According to MACE-MPA-0 (machine-learned potential), TaNb2TiC3 in R3m has a bulk modulus B$_0$ of 236 GPa.